Computed values

* cristobalite-type boron phosphate (space group #82), +1% [100] uniaxial strain: PBE+D3(BJ) ΔE vs. the undeformed cell 0.116 meV atom⁻¹, longitudinal stress in uniaxial tension (+) or compression (−) 1.112 GPa
* silver zinc tin sulfide (Ag₂ZnSnS₄) (space group #121), under biaxial strain of +2.4% in the (100) plane: PBEsol ΔE vs. the undeformed cell 4.017 meV atom⁻¹, average of the two in-plane principal stresses (tension taken as positive) 1.216 GPa
* zinc-blende ZnS, biaxially strained by +1% in the (111) plane, cell otherwise fixed: MS2 ΔE vs. the undeformed cell 1.727 meV atom⁻¹, average of the two in-plane principal stresses (tension taken as positive) 1.815 GPa
* AgCuAu₂Sn₂ (space group #63), biaxially strained by +2.4% in the (001) plane, cell otherwise fixed: PBE (remark: doubtful) ΔE vs. the undeformed cell 11.73 meV atom⁻¹
* HfSTe, 2D slab, in-plane strain: +2%, biaxial: PET-MAD-S 1.6 (machine-learned potential) ΔE vs. the undeformed cell 8.125 meV atom⁻¹, average in-plane stress σ2D (+ tensile, − compressive) 1.462 N/m
* H₂CdO₂, 2D slab, in-plane strain: -1%, biaxial: r2SCAN ΔE vs. the undeformed cell 1.325 meV atom⁻¹, average in-plane stress σ2D (+ tensile, − compressive) -0.728 N/m
* SnSi₄Ge₁₁ (space group #6), under biaxial strain of -1% in the (010) plane: GFN1-xTB (tight binding) ΔE vs. the undeformed cell 1.900 meV atom⁻¹, average of the two in-plane principal stresses (tension taken as positive) -1.282 GPa
* AuCu₂ (space group #164), -3% [0001] uniaxial strain: PET-OMAD-S (machine-learned potential) ΔE vs. the undeformed cell 6.397 meV atom⁻¹, longitudinal stress in uniaxial tension (+) or compression (−) -5.010 GPa